First-principles data

| formula | measured | theory | formation enthalpy [eV atom⁻¹] |
|---|---|---|---|
| anatase-type ZrO2 | ZrO2 (phase not stated): formation enthalpy -1100.6 kJ/mol (298 K) | DFT (r2SCAN) | -3.69 |